Computed values

At the SOGGA level, Al5Co6Nb (#65) shows a density of states within about 0.4 eV of the Fermi energy of 0.580 states/eV per atom, a spin polarization around the Fermi energy of 21.82 % and a highest spin moment of any atom of 0.392 μB.

According to DFT (PBEsol), a Zr substitutional on Ti (Zr_{Ti}) in W2V5Ti (#139) (1/4 substitution) has a density of states within about 0.4 eV of the Fermi energy of 1.369 states/eV per atom.

According to r2SCAN meta-GGA, a Zn substitutional on In (Zn_{In}) in InNbTi2 (#225) (1/8 substitution) has a density of states within about 0.4 eV of the Fermi energy of 0.945 states/eV per atom.

According to DFT-LDA, Ta3Pt (Pm-3n) (remark: doubtful: the average over energy may be far from the value at the Fermi level itself, and can even change the other way) has a density of states within about 0.4 eV of the Fermi energy of 0.963 states/eV per atom.